Simulation summary

crystal, space group, system, functional, remark, result
hydroxylated m-ZrO₂(1̄11) slab carrying 4.5 bridging OH per nm², -, "reaction O-H* + MoO2Cl2 → O-MoO2Cl* + HCl, in-plane cell area 1.33 nm², pressure of the gas 10 Pa", transition-state theory on HSE06-D3(BJ)//r²SCAN+rVV10, r2SCAN+rVV10 missed its lab check on sticking probabilities; a higher saddle may lie on the way; includes a rearrangement of the surface; the saddle covers only part of the step, "log10 of the net rate per site in s⁻¹, ignoring competing reactions (150 °C) 4.2; log10 of the net rate per site in s⁻¹, ignoring competing reactions (250 °C) 4.2; log10 of the net rate per site in s⁻¹, ignoring competing reactions (350 °C) 4.2; log10 of the net rate per site in s⁻¹, ignoring competing reactions (450 °C) 4.1"
hydrogenated amorphous silicon carbonitride (SiCN:H) with 39% H (modelled as Si36N22C28H54), -, "reaction Si-N + HBr → Si-Br + H-N of one molecule with one Si-N bond, at one 1.79 Å bond picked for a low product, with the attacked Si bonded to 4 N, and the leaving N to 3 Si at angles of 112° and 127° to the bond", rev-vdW-DF2 on r²SCAN+rVV10 geometries, not checked against measurements; the glass is a bond-switching model, energy of the molecule beside the bond before it reacts (relative to the free gas and the empty glass) -0.36 eV
gaseous GeH3(vinyl), -, name: vinylgermane, ωB97M-V//ωB97X-D3(BJ), -, change in the cation's energy on relaxing from the neutral's geometry -0.54 eV
4H-SiC, -, "vacancy–magnesium complex (V_C–Mg_Si), hexagonal (h) C site and quasicubic (k) Si site, spin moment 1 μB (q = -1) and 0 μB (q = -2), metastable at q = -1", DFT (r2SCAN), -, mass-weighted displacement ΔQ between the charge states (-1/-2) 1.27 amu^½ Å; largest displacement of an atom between the charge states (-1/-2) 0.14 Å
ZrN, Fm3̄m, "freestanding (100) thin film (t = 0.23 nm), 1 atom thick, at 300 K, current in the [011] direction", RPBE on rescaled r²SCAN geometries, not checked against measurements; a slightly lower magnetic state may exist, ballistic conductance per width 4.49 G₀/nm; ballistic conductance per cross-sectional area 1.51 ×10¹⁵ S/m²; ratio to the bulk's ballistic conductance per area 1.36; ratio to the bulk's conductivity (at the same constant relaxation time) 0.753
gaseous GeH(NH3), -, name: amminehydridogermanium, ωB97M-V//ωB97X-D3(BJ), not checked against measurements, adiabatic electron affinity (the anion is in loosely held pieces) 0.50 eV
missing O atom near the interface of amorphous SiO₂ with amorphous InGaZnO₄, -, "3.1 Å into the amorphous InGaZnO4 from interface 2, total charge +2, reaction: H in the O vacancy + H on a nearby anion → the vacancy + H2", DFT (r2SCAN), one path at one site in one model; the H2 is bound to the site; the end is hardly a minimum; not checked against measurements, reverse barrier 0.01 eV
baddeleyite-type HfO₂, -, "arsenic atom occupying a hafnium lattice site (As_Hf), charge -2, spin 1/2, about C1 symmetry, nucleus: O with 2 Hf at 1.96 to 1.97 Å, 2.6 Å from the atom with the most spin", r²SCAN on HSE06 geometries, this charge is never the stable one, quadrupole coupling eQVzz/h of ¹⁷O 0.94 MHz; net spin on the atom (in its Voronoi cell) 0.041 electrons
interfacial B in the Ir(111)/Si₃N₄(0001) coincidence interface (beta polymorph of Si₃N₄), -, "A = 1.60 nm² per solute, coincidence lattice of 25:3 surface meshes, azimuthal rotation 30°, Si₃N₄ strained by 3.2% and 3.2%", RPBE, "the same calculation in r2SCAN missed its lab check; an idealized interface, with no sites tried inside the Si3N4; the fracture surfaces are metastable; includes a transfer of charge that parted faces wouldn't have", Rice-Wang change in the work of separation per solute atom (negative if embrittling) (solute on the Si3N4 fracture surface) 1.43 eV
amorphous SiO₂ with 4.1×10¹⁴ OH/cm², -, "reaction O-H* + SiMe3(NC4H8) → O-SiMe3* + pyrrolidine (first ligand exchange), 1.45 nm² supercell", r²SCAN+rVV10, one patch of a glass that a learned potential made; the saddle covers only part of the step, Bader charge of the reacting O atom at the transition state -1.66 e; Bader charge of the reacting H atom at the transition state 0.40 e; Bader charge of the reacting Si atom at the transition state 3.01 e; Bader charge of the reacting N atom at the transition state -1.18 e
clean (100) facet of the cubic polymorph of TaN (distorted structure), -, "N atom (bonded to 2 C and Si, and to Ta of the surface) of intact adsorbed SiMe3(NMe2), surface coverage 0.65 nm⁻²", r²SCAN ΔSCF on r²SCAN+rVV10 geometries, "its lab check passed, but had no case like this; the thin slab distorts; the surface is metastable, as it has a lower form; the slab is probably too thin, so it may be 0.4 eV off; at best metastable, as a reacted form is lower", initial-state part of the N 1s shift (relative to the substrate's own line) 0.75 eV
clean Si(100)-p(2×2) with buckled dimers, -, "one impact of a neutral 35 eV Ar atom, incident perpendicular to a 0 K slab, targeted 0.1 Å from the uppermost Si atom, undeflected path passing 0.10 Å from a top Si atom and 1.82 Å from one 1.4 Å below the top", PBEsol on r²SCAN geometries, "not checked against measurements; one trajectory, not a mean", "lasting energy change (of the relaxed slab and whatever left it, at rest, over the untouched slab and the free projectile) 3.24 eV"
gas-phase dissociative ionization e⁻ + SiH3CH2SiH2Me → SiH3CH2SiH2⁺ (rearranged) + CH3 + 2 e⁻, -, "parent molecule: 1,3-disilabutane", r²SCAN-D4//ωB97X-D3(BJ), not checked against measurements, thermochemical threshold energy at 0 K 10.19 eV
the second transition state in the aqueous cleavage of the Si-N bond of SiF3-NHSiH3 (a cluster model of silicon nitride) by F⁻, -, "1 further explicit water, etchant at 1 mol/L, associative path; at this point: Si-O forms and H transfer", ωB97M-V/SMD//B3LYP-D4, -, Si-N Wiberg bond order (bond to the leaving group) 0.49; intrinsic atomic orbital charge on the central Si 1.97 e; intrinsic atomic orbital charge on the leaving N -1.11 e; Si-O Wiberg bond order (forming bond) 0.37
gaseous HfCpBr3, -, name: tribromo(cyclopentadienyl)hafnium, ωB97M-V without VV10//ωB97X-D3(BJ), -, dipole moment 4.29 D
pristine Cu(111) compared to a-SiO₂ with a surface OH density of 4.1 per nm², -, "initial uptake of (diisopropylamino)silane with no inhibitor, gas-phase precursor at a pressure of 10 Pa", transition-state theory on optB88-vdW//r²SCAN+rVV10 (no better than guessing on published processes), "r2SCAN+rVV10 missed its lab check on sticking probabilities; first steps on ideal surfaces, not a film's selectivity; one patch of a glass that a learned potential made; the reference surface relaxed to a lower form; the slab has a lower form; this approach missed its lab check on selectivity; uptake on Cu(111) may be too high", log10 of the uptake rate on Cu(111) over that on SiO2 (150 °C) 0.0; log10 of the uptake rate on Cu(111) over that on SiO2 (250 °C) 0.0; log10 of the uptake rate on Cu(111) over that on SiO2 (350 °C) 0.1